## rearranged form of bare C54-TiSi2(001), after adsorbing 23.0 F per nm², reaction HF(g) → F(surface) + 1/2 H2(g), 1.57 nm² cell
rev-vdW-DF2//r²SCAN+rVV10 results
remark: not checked against measurements; a rebuilt layer, which a real surface needn't reach; r2SCAN+rVV10's magnetism here may be an artefact
mean reaction energy between zero coverage and this coverage: -1.33 eV

## F adsorbed on clean Ir(100), coverage 6.8 nm⁻², reaction HF(g) → F(surface) + 1/2 H2(g), 1.18 nm² slab cell
RPBE//r²SCAN+rVV10 results
remark: r2SCAN+rVV10 missed its lab check
mean reaction energy between zero coverage and this coverage: 0.39 eV

## H-passivated 4H-SiC(0001̄), one H on each outermost C, after 2.0 H per nm² have been taken up, reaction H(g) → H(surface), 0.98 nm² slab cell
r²SCAN+rVV10 results
remark: this method missed its lab check on metals; a rebuilt layer, which a real surface needn't reach; on the hexagonally stacked one of this polytype's two terraces
mean reaction energy between zero coverage and this coverage: -2.01 eV

## rearranged, fluorinated (101̄0) surface of wurtzite ZnO with fluorine on it, after adsorbing 0.7 molecules of HF per square nanometer, reaction HF(g) → HF(surface, split or whole), 1.34 nm² slab cell
HSE06//r²SCAN+rVV10 results
remark: not checked against measurements; a rebuilt layer, which a real surface needn't reach
mean reaction energy between zero coverage and this coverage: -0.59 eV

## initially bare monoclinic WO3(001), after replacing 0.9 O per nm² by S, reaction O(surface) + 1/2 S2(g) → S(surface) + 1/2 O2(g), 1.08 nm² cell
HSE06//r²SCAN+rVV10 results
remark: not checked against measurements
mean reaction energy between zero coverage and this coverage: 1.80 eV

## initially bare ZrN(100) with 1.2 N per nm² removed and 3 F put in place of each, reaction N(surface) + 3/2 F2(g) → 3 F(surface) + 1/2 N2(g), 0.84 nm² slab cell
r²SCAN+rVV10 results
remark: not checked against measurements
mean reaction energy between zero coverage and this coverage: -12.11 eV

## germanium (100) surface, initially bare with p(2×2) buckled dimers, with 3.1 × 10¹⁴ S atoms/cm² adsorbed, reaction 1/2 S2(g) → S(surface), 1.28 nm² slab cell
HSE06//r²SCAN+rVV10 results
remark: r2SCAN+rVV10 missed its lab check on metals; a rebuilt layer, which a real surface needn't reach
mean reaction energy between zero coverage and this coverage: -1.60 eV
mean differential reaction energy over the coverage step from 1.6 per nm² to this coverage: -1.59 eV

## GaN(101̄0) surface carrying 8.1 adsorbed hydrogen atoms per nm², with no adsorbates beforehand, reaction 1/2 H2(g) → H(surface), 0.99 nm² slab cell
RPBE//r²SCAN+rVV10 results
remark: not checked against measurements
mean reaction energy between zero coverage and this coverage: -0.80 eV
mean differential reaction energy over the coverage step from 6.1 per nm² to this coverage: -0.82 eV

## initially bare Rh(111), after adsorbing 16.1 O per nm², reaction 1/2 O2(g) → O(surface), 0.75 nm² cell
RPBE//r²SCAN+rVV10 results
remark: r2SCAN+rVV10 missed its lab check; r2SCAN+rVV10's magnetism here may be an artefact
mean reaction energy between zero coverage and this coverage: -0.78 eV
mean differential reaction energy over the coverage step from 12.1 per nm² to this coverage: 0.25 eV

## free-OH-terminated a-SiO₂ with 0.7 HCl/nm² adsorbed (rearranged structure), reaction HCl(g) → HCl(surface, split or whole), 1.45 nm² slab cell
HSE06//r²SCAN+rVV10 results
remark: not checked against measurements; a rebuilt layer, which a real surface needn't reach; its edge-sharing tetrahedra may be unusually reactive; one patch of a glass that a learned potential made
mean reaction energy between zero coverage and this coverage: -2.00 eV

## diamond(111), with one H on each top C atom, after replacing 1.1 H per nm² by F, reaction H(surface) + 1/2 F2(g) → F(surface) + 1/2 H2(g), 0.88 nm² cell
RPBE//r²SCAN+rVV10 results
remark: r2SCAN+rVV10 missed its lab check on metals
mean reaction energy between zero coverage and this coverage: -1.86 eV

## S adsorbed on clean Nb(110), coverage 3.3 nm⁻², reaction 1/2 S2(g) → S(surface), 0.92 nm² slab cell
r²SCAN+rVV10 results
remark: this method missed its lab check
mean reaction energy between zero coverage and this coverage: -4.44 eV
mean differential reaction energy over the coverage step from 1.1 per nm² to this coverage: -4.45 eV

## initially clean Si(111)-(2×2) adatom–rest-atom surface after adsorption of 19.5 F atoms per nm², reaction 1/2 F2(g) → F(surface), 1.53 nm² slab cell
r²SCAN+rVV10 results
remark: this method missed its lab check on metals; a rebuilt layer, which a real surface needn't reach
mean reaction energy between zero coverage and this coverage: -4.41 eV
mean differential reaction energy over the coverage step from 15.6 per nm² to this coverage: -4.23 eV

## W(110) with 7.1 × 10¹⁴ F atoms/cm² adsorbed onto its 0.5 ML (2×1) phase of threefold-hollow O, reaction F(g) → F(surface), 1.13 nm² slab cell
RPBE//r²SCAN+rVV10 results
remark: r2SCAN+rVV10 missed its lab check; a rebuilt layer, which a real surface needn't reach
mean reaction energy between zero coverage and this coverage: -4.17 eV

## initially bare Si0.5Ge0.5(100), with buckled dimers (p(2×2)), after adsorbing 9.8 O per nm², reaction H2O(g) → O(surface) + H2(g), 1.23 nm² cell
r²SCAN+rVV10 results
remark: this method missed its lab check on metals; a rebuilt layer, which a real surface needn't reach; one random arrangement of the alloy
mean reaction energy between zero coverage and this coverage: -1.72 eV

## NbN(100) surface carrying 2.6 adsorbed hydrogen atoms per nm², with no adsorbates beforehand, reaction 1/2 H2(g) → H(surface), 0.78 nm² slab cell
RPBE//r²SCAN+rVV10 results
remark: not checked against measurements
mean reaction energy between zero coverage and this coverage: 0.16 eV
mean differential reaction energy over the coverage step from 1.3 per nm² to this coverage: 0.17 eV

## surface obtained from clean α-Al₂O₃(11̄02) by exchanging 4.1 O/nm² for 2 Br apiece, reaction O(surface) + 2 HBr(g) → 2 Br(surface) + H2O(g), 1.22 nm² slab cell
RPBE//r²SCAN+rVV10 results
remark: not checked against measurements; a rebuilt layer, which a real surface needn't reach
mean reaction energy between zero coverage and this coverage: -0.53 eV
mean differential reaction energy over the coverage step from 1.6 per nm² to this coverage: -0.21 eV

## initially bare bixbyite In2O3(111), after replacing 5.1 O per nm² by 2 F each, reaction O(surface) + 2 HF(g) → 2 F(surface) + H2O(g), 1.78 nm² cell
RPBE//r²SCAN+rVV10 results
remark: not checked against measurements; a rebuilt layer, which a real surface needn't reach
mean differential reaction energy over the coverage step from 3.4 per nm² to this coverage: -0.85 eV

## S adsorbed on clean Ag(111), coverage 10.4 nm⁻², reaction H2S(g) → S(surface) + H2(g), 0.86 nm² slab cell
r²SCAN+rVV10 results
remark: this method missed its lab check; a rebuilt layer, which a real surface needn't reach
mean reaction energy between zero coverage and this coverage: -0.41 eV

## initially bare hexagonal La2O3(0001), after adsorbing 3.3 HCl per nm², reaction HCl(g) → HCl(surface, split or whole), 1.20 nm² cell
r²SCAN+rVV10 results
remark: not checked against measurements; a rebuilt layer, which a real surface needn't reach
mean reaction energy between zero coverage and this coverage: -2.36 eV
mean differential reaction energy over the coverage step from 1.7 per nm² to this coverage: -2.62 eV

## hydroxylated rutile SnO₂(110) slab (OH_t = 4.7 nm⁻², OH_b = 4.7 nm⁻²) after OH→Br exchange of 0.8 nm⁻², reaction OH(surface) + HBr(g) → Br(surface) + H2O(g), 1.29 nm² slab cell
HSE06//r²SCAN+rVV10 results
remark: not checked against measurements; sensitive to the slab's thickness
mean reaction energy between zero coverage and this coverage: -0.48 eV

## tetragonal SrTiO₃(001) (TiO₂ termination), clean at the outset, carrying 5.0 adsorbed HF per nm², reaction HF(g) → HF(surface, split or whole), 1.21 nm² slab cell
r²SCAN+rVV10 results
remark: not checked against measurements; a rebuilt layer, which a real surface needn't reach
mean reaction energy between zero coverage and this coverage: -2.01 eV
mean differential reaction energy over the coverage step from 2.5 per nm² to this coverage: -2.00 eV

## initially bare GaAs(110), after adsorbing 11.8 H per nm², reaction 1/2 H2(g) → H(surface), 1.35 nm² cell
RPBE//r²SCAN+rVV10 results
remark: r2SCAN+rVV10 missed its lab check on metals; a rebuilt layer, which a real surface needn't reach
mean reaction energy between zero coverage and this coverage: 0.11 eV
mean differential reaction energy over the coverage step from 8.9 per nm² to this coverage: 0.43 eV

## initially bare Ru(0001), after adsorbing 1.3 I per nm², reaction 1/2 I2(g) → I(surface), 0.76 nm² cell
rev-vdW-DF2//r²SCAN+rVV10 results
remark: r2SCAN+rVV10 missed its lab check
mean reaction energy between zero coverage and this coverage: -2.48 eV